DFT (r2SCAN) predicts that the neutral sodium vacancy in C2 Na2 Pt1 (P-3m1, No. 164) (supercell of 30 atoms) has a net spin magnetic moment per cell of 1 Bohr magnetons and a highest spin magnetic moment among all atomic sites of 0.114 Bohr magnetons.
DFT (PBEsol) predicts that substitutional lithium on the magnesium site in H6 Mg2 Os1 (Fm-3m, No. 225) (1 of 16 replaced) has a net spin magnetic moment per cell of 1 Bohr magnetons and a highest spin magnetic moment among all atomic sites of 0.158 Bohr magnetons.
DFT (PBEsol) predicts that substitutional silicon on the bismuth site (site 1 of 2) in Bi2 O6 Ru1 Sc1 (R3, No. 146) (1 of 6 replaced) has a net spin magnetic moment per cell of 2.003 Bohr magnetons and a highest spin magnetic moment among all atomic sites of 0.729 Bohr magnetons.
DFT (PBEsol) predicts that substitutional phosphorus on the oxygen site (site 2 of 3) in Ca1 Mg4 O5 (R-3m, No. 166) (6.67% P doping) has a net spin magnetic moment per cell of 1 Bohr magnetons and a highest spin magnetic moment among all atomic sites of 0.305 Bohr magnetons.